Computed values

HSE run on cubic Fe2Sc2O7 (Fd-3m, No. 227) finished: computed energy gap = 0.00 eV
r²SCAN run on cubic NiInSn (F-43m, No. 216) finished: wavelength of the dip in reflectivity = 720 nm, dip reflectance = 40 %